DFT results

With r2SCAN, we obtain for Pt1 Rh5 Ti6 (Immm) a plasma frequency of 4.51 eV, a root-mean-square Fermi velocity of 3.60 ×10⁵ m/s, a bulk resistivity × electron mean free path of 10.1 ×10⁻¹⁶ Ω m², a smallest intraband plasma frequency of 3.95 eV, a ħω_p (max) of 5.41 eV and an electrical resistivity times electron mean free path (ρ·λ) for transport along the best axis of 7.29 ×10⁻¹⁶ Ω m².

With r2SCAN, we obtain for Na3AuGe4 (Pmmn) a plasma frequency of 1.86 eV, a root-mean-square Fermi velocity of 7.27 ×10⁵ m/s, a bulk resistivity × electron mean free path of 139 ×10⁻¹⁶ Ω m², a smallest intraband plasma frequency of 0.57 eV, a ħω_p (max) of 3.08 eV and an electrical resistivity times electron mean free path (ρ·λ) for transport along the best axis of 62.4 ×10⁻¹⁶ Ω m².